[GGA-PBE] ordered Sn0.25Ge0.25Si0.5O2 (No. 10), (001)-plane biaxial strain: +1.2%: energy relative to the unstrained structure = 3.175 meV/atom, average in-plane stress (tensile positive) = 4.617 GPa
[GGA-PBE] beta-AgBiSe2, (10-10) biaxial strain, ε∥ = +1.6%, ε⊥ = 0: energy relative to the unstrained structure = 4.140 meV/atom, average in-plane stress (tensile positive) = 1.769 GPa
[MACE-MPA-0 (machine-learned potential)] GdNi5 (P6/mmm), +3% uniaxial strain along [11-20]: energy relative to the unstrained structure = 6.351 meV/atom, axial stress under uniaxial loading (tensile positive) = 4.827 GPa
[Vashishta (force field)] 19H-SiC, (10-10) biaxial strain, ε∥ = +2%, ε⊥ = 0: energy relative to the unstrained structure = 13.07 meV/atom, average in-plane stress (tensile positive) = 9.446 GPa